Computed values

We ran SOGGA on a neutral O vacancy (site 3 of 4) in CaCuO8W2 (space group No. 2) (calculated in a cell of 36 atoms) and found that its net magnetic moment of the simulation cell (spin only) is 1.003 Bohr magnetons and its largest single-site spin moment (m_max) is 0.471 Bohr magnetons. When a 2D form of Cl2HLa (space group No. 160) (1L) is calculated with r²SCAN+D3(BJ)-ATM+SOC, the ionization potential is 7.9 eV. We ran r²SCAN+D3(BJ) on an In-on-Pb substitution in BaC2F2O6Pb2 (space group No. 166) (1 out of 8) and found that its cell length a is 5.135 Å, its lattice constant c is 23.43 Å, its ⟨d_NN⟩ at the dopant site is 2.073 Å and its relative variation of the volume per atom is -0.495 %. We ran SevenNet-0 (machine-learned potential) on Mo3GaB3 (space group Imm2) and found that its incompressibility is 218 GPa.